Simulation summary

[RPBE//r2SCAN+rVV10] Pt(111) at a terrace loading of 0.9 Br/nm², etch step *Pt + *Br → PtBr(g) (the Pt is an adatom, and takes Br from the terrace), 1.07 nm² cell (remark: not checked against measurements; another form of the site takes a further ligand with no barrier; its electronic state is in doubt; the open-shell product is less sure; the saddle may be that of another motion): E_a,overall (largest rise from any state to a later one, incl. desorption) = 3.04 eV
[rev-vdW-DF2] near-surface outward diffusion of atomic B in the Al-terminated Al3Ta(110) slab, 1.4 B atoms/nm², from its most stable site 2.15 to 5 Å deep to that up to 2.15 Å deep (remark: not checked against measurements): effective barrier for the overall process, ZPE not included = 2.19 eV, ZPE correction to E_a = -0.05 eV, attempt frequency ν_0 (T = 300 °C) = 1.1e+13 s⁻¹
[r2SCAN+rVV10] α-quartz SiO2(0001) with 9.7 geminal silanols per nm², etch step (*O)2SiF2 + HCl(g) + H2O(g) → (*O)SiClF2 + *OH + H2O(g) (HCl breaking the Si-O back bond, with H2O as the proton's relay), 1.44 nm² cell (remark: this method missed its lab check on barriers; a better way to the gas may need less; a higher saddle may lie on the way; a lower adsorbed state, with the proton already passed, may exist; the saddle covers only a later part of the step): effective activation energy E_a,eff (largest rise from any state to any subsequent state, desorption included) = 1.74 eV
[BEEF-vdW on rescaled rev-vdW-DF2 geometries] H diffusion into the Nb(110) surface, 1.6 H atoms/nm², from its most stable site up to 2.15 Å deep to that 2.15 to 4.3 Å deep: effective barrier for the overall process, ZPE not included = 0.14 eV
[BEEF-vdW on rescaled rev-vdW-DF2 geometries] inward diffusion of N at the Si-terminated IrSi(011) surface, axes b < a < c, 1.3 N atoms/nm², from its most stable site up to 2.15 Å deep to that 2.15 to 4.3 Å deep (remark: not checked against measurements; a whole plane shifted sideways, so it may depend on the slab's size): effective barrier for the overall process, ZPE not included = 1.04 eV
[BEEF-vdW on rescaled rev-vdW-DF2 geometries] outward diffusion of S at the Al(111) surface, 2.0 S atoms/nm², from its most stable site up to 2.15 Å deep to that on the surface (remark: not checked against measurements; a host atom moved far off its site): effective barrier for the overall process, ZPE not included = 0.09 eV
[RPBE//r2SCAN+rVV10] Ti(0001) with 0.8 I per nm² on its terrace, etch step *TiI2 + *I → TiI3(g) (the Ti is an adatom, and takes I from the terrace), 1.19 nm² cell (remark: not checked against measurements; a higher saddle may lie on the way; its electronic state is in doubt; r2SCAN+rVV10's magnetism here may be an artefact; the open-shell product is less sure): E_a,overall (largest rise from any state to a later one, incl. desorption) = 4.19 eV
[RPBE//r2SCAN+rVV10] Si(100)-(2×1), with one OH and one H on each dimer, and every OH on the same side of the row, reaction O-H* + Hf(NEtMe)4 → O-Hf(NEtMe)3* + HNEtMe (first ligand exchange), 1.18 nm² cell (remark: r2SCAN+rVV10 missed its lab check on barriers; no saddle was found; the barrier from the intact adsorbed state is unknown): E_a,overall incl. desorption (largest energy increase from any state to a later one) = 0.00 eV
[rev-vdW-DF2] inward migration of sulfur at the aluminum-terminated θ-CuAl2(001) surface, 1.4 S atoms/nm², from its most stable site on the surface to that 2.15 to 5 Å deep (remark: not checked against measurements): effective barrier for the overall process, ZPE not included = 3.56 eV
[ωB97M-V//r2SCAN+rVV10] Cl-terminated Si(001)-(2×1), reaction SiH4(g) + Cl* → SiH3* + HCl(g) (exchange with a surface group; the two bonds swap partners) at a surface Ge atom next to Si, 2.36 nm² cell (remark: not checked against measurements; a higher saddle may lie on the way; includes a rearrangement after desorption; other bonds change too; the saddle covers only a later part of the step): E_a,overall incl. desorption (largest energy increase from any state to a later one) = 1.71 eV
[rev-vdW-DF2//r2SCAN+rVV10] chlorinated m-HfO2(-111) with 2.3 terminal and 6.9 bridging Cl per nm², etch step *HfCl2 + *O + HF(g) + HF(g) → *HfCl2-F + *O-H + HF(g) (HF splitting its H-F bond over HfCl2 and O, with a second HF as the proton's relay), at a site where one Hf atom starts bonded to O at 1.98, O at 2.03, O at 2.06, O at 2.17, O at 2.31, Cl at 2.42, Cl at 2.73 Å, 1.31 nm² cell (remark: not checked against measurements; a better way to the gas may need less; a higher saddle may lie on the way; includes the strain of a crowded layer): E_a,overall (largest rise from any state to a later one, incl. desorption) = 1.41 eV
[RPBE on rescaled rev-vdW-DF2 geometries] inward diffusion of B at the Rh(111) surface, 1.8 B atoms/nm², from its most stable site up to 2.15 Å deep to that 2.15 to 4.3 Å deep (remark: not checked against measurements): effective barrier for the overall process, ZPE not included = 2.76 eV